DFT results

| Compound | Symmetry | System | Method | Density of states within about 0.2 eV of the Fermi energy [states/eV per atom] |
|---|---|---|---|---|
| SrMgAu2Zn2 | P-3m1 | (11-20) slab, 6.7 Å thick film | r²SCAN | 0.535 |
| hexagonal ZrO | - | - | v2-sregTM | 0.035 |
| CaNi2P4 | Fddd | (010) slab, 6.9 Å thick film | HISS | 0.327 |
| ScPtGaAl | Cmc2_1 | (010) slab, 9.7 Å thick film | optB88-vdW | 0.589 |